According to r²SCAN, ScHfZnAl (F-43m, cubic) has a scandium 3d density of states at the Fermi energy per eV per scandium atom of 0.64, a hafnium 5d density of states at the Fermi energy per eV per hafnium atom of 0.87, a zinc 3d density of states at the Fermi energy per eV per zinc atom of 0.010 and an aluminum 3p density of states at the Fermi energy per eV per aluminum atom of 0.10.

At the r²SCAN level, ordered Ba0.5Sr0.5ZnSi (P-3m1, trigonal) shows a barium 5d density of states at the Fermi energy per eV per barium atom of 0.49, a strontium 4d density of states at the Fermi energy per eV per strontium atom of 0.19, a zinc 3d density of states at the Fermi energy per eV per zinc atom of 0.007 and a silicon 3p density of states at the Fermi energy per eV per silicon atom of 0.19.

According to r²SCAN, ScCuAl (Imma, orthorhombic) has a scandium 3d density of states at the Fermi energy per eV per scandium atom of 1.38, a copper 3d density of states at the Fermi energy per eV per copper atom of 0.14 and an aluminum 3p density of states at the Fermi energy per eV per aluminum atom of 0.38.

At the r²SCAN level, ordered CaMg0.5Zn1.5Al2 (P-4m2, tetragonal) shows a calcium 3d density of states at the Fermi energy per eV per calcium atom of 0.34, a zinc 3d density of states at the Fermi energy per eV per zinc atom of 0.012 and an aluminum 3p density of states at the Fermi energy per eV per aluminum atom of 0.57.

At the r²SCAN level, CaMg7Zn5 (Imm2) shows a calcium 3d density of states at the Fermi energy per eV per calcium atom of 0.73 and a zinc 3d density of states at the Fermi energy per eV per zinc atom of 0.005.

According to r²SCAN, Y4NiAg (F-43m) has an yttrium 4d density of states at the Fermi energy per eV per yttrium atom of 0.93, a nickel 3d density of states at the Fermi energy per eV per nickel atom of 0.16 and a silver 4d density of states at the Fermi energy per eV per silver atom of 0.046.

According to r²SCAN, AgAsSeS (Pm, monoclinic) has a silver 4d density of states at the Fermi energy per eV per silver atom of 0.004, an arsenic 4s density of states at the Fermi energy per eV per arsenic atom of 0.002, an arsenic 4p density of states at the Fermi energy per eV per arsenic atom of 0.006, a selenium 4p density of states at the Fermi energy per eV per selenium atom of 0.007 and a sulfur 3p density of states at the Fermi energy per eV per sulfur atom of 0.010.

According to r²SCAN, Nb4Cr3Ru (Pmmm, orthorhombic) has a niobium 4d density of states at the Fermi energy per eV per niobium atom of 0.35, a chromium 3d density of states at the Fermi energy per eV per chromium atom of 0.70 and a ruthenium 4d density of states at the Fermi energy per eV per ruthenium atom of 0.26.